formula, space group, system, theory, remark, result
gaseous LaH(tBu)2, -, name: bis(tert-butyl)hydridolanthanum, PBE0-D3(BJ)//ωB97X-D3(BJ), not checked against measurements, VIE 6.73 eV; IE_ad 5.99 eV; E(neutral) − E(anion) with both at the neutral equilibrium geometry 0.39 eV; adiabatic electron affinity (AEA) for forming the rearranged anion 0.57 eV; VDE of the anion after isomerisation 0.68 eV
the aqueous equilibrium [As(H3SiO4)(OH)2] + H4SiO4 ⇌ [As(H3SiO4)2(OH)] + H2O, -, "ligand, in any protonation state: silicate", DLPNO-CCSD(T)/CBS//B3LYP-D4 plus ωB97M-V/SMD solvation with no outer waters, "not checked against measurements, and ωB97M-V/SMD's mean absolute error on binding constants is 9.3 log units", log Keq at 25 °C -1.1
adsorbed SiH2Cl2 on the Si-terminated (111) surface of C54-phase TiSi2 at a CH3CH(CH3)O precoverage of 4.4 nm⁻², -, lateral cell area: 1.36 nm², RPBE//rev-vdW-DF2, "the search may have missed a lower arrangement of the layer; a rough estimate, and no saddle", "energy cost of forcing the molecule through the layer, with respect to the gas 2.77 eV"
amorphous indium zinc oxide with an atomic In:Zn ratio of 1:3, -, "O atom (bonded to 1 In and 3 Zn; 3.06 Å from the defect) at an O vacancy with one H 4.1 Å away (charge -1; as H on metal; the missing O was bonded to 1 In and 3 Zn; the metals nearest to the vacant site are In at 1.4 Å, Zn at 1.8 Å, Zn at 2.1 Å, Zn at 2.7 Å and Zn at 3.3 Å)", r²SCAN, "not checked against measurements; a learned potential made the glass; it may ionize in a larger cell; metals trap two of the electrons, and in HSE06 such forms are almost never as stable as charge +1; without the cell's charged background, about 0.2 eV higher per unit of positive charge; with the core hole its sign may differ", "initial-state ΔBE(O 1s) vs. the O mean in the defect-free film 0.41 eV; ΔEB(O 1s, initial state) with respect to the same site in the defect-free cell -0.03 eV"
"MoOCl4* → MoCl4* + O* on H-precovered, Si-terminated tetragonal MoSi2(112) (7.3 H/nm²)", -, lateral cell area: 1.24 nm², harmonic transition-state theory on rev-vdW-DF2, "this method missed its lab check on clean surfaces' barriers; the layer rearranges into a higher form than its reference, and a lower one may exist; the barrier may be too high, as the path starts above the reactants' lowest state; the surface itself rearranges; may be too fast, as any rise to the separated fragments isn't counted", lg(k_fwd/s⁻¹) at 200 °C -0.4; lg(k_fwd/s⁻¹) at 300 °C 1.8; lg(k_fwd/s⁻¹) at 400 °C 3.3
"AbC BcA-stacked ZrSSe/PtSe2 heterobilayer with ZrSSe on top, ordered S-Zr-Se from the bottom", -, "stacking listed bottom to top, anions in uppercase, layers strained to a common in-plane lattice constant", rev-vdW-DF2, not checked against measurements, valence band edge referenced to the upper vacuum level -5.957 eV; E_CBM − E_vac (top side) -5.383 eV
iridium interstitial in amorphous SrTiO3, -, "defect charge 0, ensemble average over cells", HSE06 on r2SCAN geometries, not checked against measurements; a learned potential made the glass, migration barrier over 10 Å from the lowest-energy site 1.92 eV
gas-phase conversion of CuCl to CuBr via protonolysis by HBr with release of HCl, -, -, PW6B95-D3(BJ)//ωB97X-D3(BJ), the same calculation in ωB97M-V missed its lab check on transition metals' reaction enthalpies, enthalpy change from reactants to products at 298 K -25.4 kJ/mol
near-interface carbon interstitial in Al2O3/4H-SiC(0001), -, "Al2O3/4H-SiC interface #1 (Si-face, (0001)), 1.1 Å on the amorphous Al2O3 side, neighbours 1 Al + 2 O for q = +2 and 3 Al + 1 O for q = -2", HSE, one site in one model; a metastable level; includes a wider rearrangement of the stack; its depth differs with its charge; this method missed its lab check; includes rebonding, fixed-geometry 0 → -1 level above the valence-band edge of 4H-SiC 3.48 eV; relaxation energy after the vertical transition from charge 0 to -1 0.82 eV; fixed-geometry -1 → 0 level above the valence-band edge of 4H-SiC 0.71 eV; relaxation energy after the vertical transition from charge -1 to 0 1.95 eV; ΔQ = (Σ mi ΔR_i²)^½ between charge states 0 and -1 18.4 amu^½ Å
TiN(111) with a complete O monolayer in place of the next N and H on 33% of the O sites, -, "reaction O-H* + Si2Cl6 → O-Si(SiCl3)Cl2* + HCl (first ligand exchange; SiCl3 = trichlorosilyl), lateral cell area of 0.93 nm²", rev-vdW-DF2//r2SCAN+rVV10, not checked against measurements, "adsorption energy before reaction (negative if bound) -0.61 eV; reaction energy after desorption of the gaseous product, relative to the separated reactants -0.29 eV; best-site reaction energy including product desorption, from separated reactants to separated products (best of the sites found) -0.43 eV; reaction energy from separated reactants to adsorbed products, before desorption -0.74 eV; desorption energy of the volatile product 0.45 eV"
SiHN(C(CH3)(NCH3))(CH3)* → Me-amd* + SiH* on the Co(0001) surface, -, "Me-amd: N,N'-dimethylacetamidinate", r2SCAN+rVV10//rev-vdW-DF2, the same calculation in rev-vdW-DF2 missed its lab check, "intrinsic activation energy of the surface step, from the adsorbed reactant 0.28 eV"
BP (boron monophosphide), "F-43m, No. 216", "Ga_P at the B core of the 30° Shockley partial dislocation, Burgers vector 1/6⟨112⟩, line along ⟨110⟩, glide plane (111), core structure: glide set, with its core atoms paired along the line, one defect per 12.8 Å of line", dielectric-dependent r2SCAN hybrid on r2SCAN geometries, the same calculation in r2SCAN missed its lab check in Si, "binding energy to the dislocation (positive = attractive) for a mid-gap Fermi level, charge state 0 at the core and -1 in the bulk 0.87 eV"
amorphous indium gallium zinc oxide with an atomic ratio of In:Ga:Zn = 10:1:1, -, "O atom (bonded to 4 In; 2.48 Å from the defect) at an O vacancy (charge 0; the missing O was bonded to 4 In; nearest metals In at 1.4 Å, In at 2.1 Å, In at 2.2 Å, In at 2.5 Å and In at 3.8 Å)", r²SCAN, such values missed their lab check; a learned potential made the glass; it may ionize in a larger cell, ¹⁷O quadrupolar coupling constant C_Q -1.82 MHz; electric-field-gradient (EFG) asymmetry η 0.77
reaction TaH2(NH2)Cp2* → TaH(NH2)Cp2* + H* on N-terminated ε-TaN(10-11), -, -, r2SCAN+rVV10//rev-vdW-DF2, "this method puts whole depositions too far uphill; an adsorbate's ring lies on the surface, and has nearly left its metal", reaction energy at infinite separation of the adsorbed species -0.74 eV
Al(CH3)F2 on Al-terminated D0₂₃-ZrAl3(110), -, -, optB88-vdW//rev-vdW-DF2, the same calculation in rev-vdW-DF2 missed its lab check, "adsorption energy ΔE_ads (exothermic negative) -2.01 eV; ΔEf [Al(s), CH4(g), HF(g), H2(g) reference] -4.36 eV"
CH3Br adsorbed on Si-terminated Mo5Si3(110), -, -, optB88-vdW//rev-vdW-DF2, the same calculation in rev-vdW-DF2 missed its lab check, "adsorption energy ΔE_ads (exothermic negative) -0.62 eV; formation energy relative to CH4(g), HBr(g) and H2(g) 0.12 eV"
hafnon (hafnium(IV) silicate), -, "titanium on the hafnium site, charge -2, spin 1, about Cs symmetry, nucleus: Hf with 8 O at 2.06 to 2.36 Å, 3.51 Å from the atom with the most spin", PBEsol on HSE06 geometries, hardly checked against measurements for such a metal; the isotropic part lacks core polarization, isotropic component of the ¹⁷⁷Hf hyperfine tensor 6.05 MHz; axial part (A∥ − A_iso)/2 of the ¹⁷⁷Hf hyperfine tensor -0.17 MHz
tetragonal lead(II) titanate, "P4mm, No. 99", "iridium on the lead site, μi = μi(pure element) for every species", HSE, a hybrid suits this metal reservoir poorly; not checked against measurements, E_form at the VBM (q = -1) 4.61 eV
amorphous indium gallium oxide with an atomic In:Ga ratio of 2:1, -, "O atom (bonded to 2 In and 2 Ga at 1.88 to 2.21 Å), pristine, quenched model 3", HSE06 on r2SCAN geometries, such values missed their lab check; a learned potential made the glass, ¹⁷O quadrupolar coupling constant C_Q -2.53 MHz
Co impurity in a Σ5(001) twist boundary of FCC Cu, -, solute coverage of 1.56 nm⁻², GGA-PBEsol, the same calculation in r2SCAN missed its lab check; the functionals disagree on the sign, "most negative segregation energy among the sites, from the most stable site in bulk Cu (negative = attractive) 0.17 eV"
"a-SiOₓ (x = 1.75, Si40O70 model)", -, "one HF molecule, at one cell's bottleneck, in a ring of 7 Si and 5 O atoms, centred 2 Å from the nearest atom of the undisturbed glass, closest contact H to O 1.42 Å", transition-state theory on r2SCAN+rVV10, not checked against measurements; the glass is a bond-switching model; uncertain by an order of magnitude or more; a real film may be far more permeable, "log10(P in mol/m/s/Pa) for the given cell, dilute-gas regime, 200 °C -18.9; log10(P in mol/m/s/Pa) for the given cell, dilute-gas regime, 400 °C -17.8; log10(P in mol/m/s/Pa) for the given cell, dilute-gas regime, 900 °C -16.7"
alpha-Al2O3, R-3c, "La on Al's site next to La on Al's site, charge -1, spin 1/2, about C1 symmetry, nucleus: Al with 6 O at 1.80 to 2.06 Å, 3.39 Å from the atom with the most spin", PBEsol on HSE06 geometries, the isotropic part lacks core polarization, a_iso(²⁷Al) 56.2 MHz; ²⁷Al anisotropic hyperfine constant b (A∥ = a + 2b) 0.76 MHz
MgO (magnesium monoxide), -, "titanium on the magnesium site, charge +1, spin 1/2, about D4h symmetry, nucleus: O with 1 Ti at 2.09 Å and 5 Mg at 2.12 to 2.14 Å, 2.09 Å from the atom with the most spin, mean of 4 alike", HSE, -, ¹⁷O A_iso 0.91 MHz; uniaxial hyperfine constant b of the oxygen-17 nucleus (A∥ = a + 2b) -4.02 MHz; ¹⁷O CQ 0.81 MHz; EFG asymmetry (Vxx − Vyy)/Vzz 0.67; integrated spin magnetization in the atom's Voronoi volume 0.028 electrons; p contribution to the site's PAW-sphere spin magnetisation 0.010 electrons
elementary step SiH3SiH(ad) → SiH3(ad) + SiH(ad) on HfSi(210) terminated by Si atoms (axis order b < c < a), -, -, rev-vdW-DF2, this method missed its lab check; an adsorbate has partly split, "intrinsic activation energy of the surface step, from the adsorbed reactant 0.60 eV"